According to r2SCAN+D4, SSi<sub>2</sub>Te<sub>3</sub> (Cm, #8) (remark: doubtful: the cell and its end members may not have kept one structure) has an E<sub>mix</sub> (ref. SiS<sub>2</sub> and SiTe<sub>2</sub>, both Ibam) of 25.33 meV per atom.